formula	space group	functional	result
C18H20N4NiO6	P-1	r²SCAN+rVV10	elastic modulus c11 31.6 GPa; elastic modulus c12 18.1 GPa; elastic modulus c13 18.9 GPa; elastic modulus c22 55.0 GPa; elastic modulus c23 16.6 GPa; elastic modulus c33 49.5 GPa
ScCu2Zn9	P6/mmm	r²SCAN	imaginary part of the interband dielectric function at 0.5 eV 100; imaginary part of the interband dielectric function at 0.75 eV 65; imaginary part of the interband dielectric function at 1 eV 47; imaginary part of the interband dielectric function at 1.25 eV 34; imaginary part of the interband dielectric function at 1.5 eV 36; imaginary part of the interband dielectric function at 2 eV 29
TaPd5Cu2	I4/mmm	r²SCAN	size of the Cu NMR quadrupolar coupling C_Q 2.76 MHz; highest ν_NQR(Cu) 1.38 MHz
β-palladium(II) chloride	R-3	HSE	calculated band gap 2.54 eV
V2Pd2C	R-3m	r²SCAN	average V Bader charge 1.30 e; average Pd Bader charge -0.42 e; average C Bader charge -1.76 e
Dy2GeAt2	R-3m	r²SCAN+rVV10	conduction-band effective mass 0.35 mₑ
Ca6Al2Bi	Immm	r²SCAN	reflectance (λ = 450 nm) 54 %; reflectance (λ = 550 nm) 51 %; reflectance (λ = 633 nm) 48 %; reflectance (λ = 650 nm) 49 %
ScAuGe	P-62m	r²SCAN	imaginary part of the interband dielectric function at 0.5 eV 20; imaginary part of the interband dielectric function at 0.75 eV 24; imaginary part of the interband dielectric function at 1 eV 33; imaginary part of the interband dielectric function at 1.25 eV 31; imaginary part of the interband dielectric function at 1.5 eV 24; imaginary part of the interband dielectric function at 2 eV 20
LiTlSnBr6	P-31c	r²SCAN+rVV10	conduction-band effective mass 1.30 mₑ
Dy2PdGe6	Cmce	r²SCAN	average Bader volume of Dy 17.0 Å^3; average Bader volume of Pd 19.4 Å^3; average Bader volume of Ge 20.6 Å^3
C14H10AgN5O3S2	P2/c	r²SCAN+rVV10	electron density-of-states effective mass 4.2 mₑ; effective density of states in the conduction band at 300 K 2.2e+20 cm^-3; energy separation between the two lowest conduction bands 0.00 eV; m_h* 13 mₑ; density of states effective mass of holes 8.1 mₑ; valence-band effective DOS at 300 K 5.8e+20 cm^-3
Fe2Co13	P-1	r²SCAN	average Fe Bader charge 0.26 e; average Co Bader charge -0.04 e